compound	symmetry	system	method	result	measured
BiCuOTe	P4/nmm	-	HSE06	theoretical energy gap 0.5 eV	band gap = 0.4 eV (approximate value)
HfNbMo	P4122	-	PBE	rigidity modulus 56 GPa; Young modulus 151 GPa	-
KNiCoF6	P2/m	double counting: following, kelvin: 600	PBEsol+DMFT at 600 K, paramagnetic	DMFT gap in the paramagnetic phase 5.2 eV; maximum persistent local magnetic moment along one axis in the paramagnetic state (DMFT) 3.8 μ_B; largest unscreened (instantaneous) local moment along one axis within DMFT 3.86 μ_B	-
Ti3Fe3Ge2Si	P-62m	-	r²SCAN	enthalpy of formation -0.6 eV/atom	-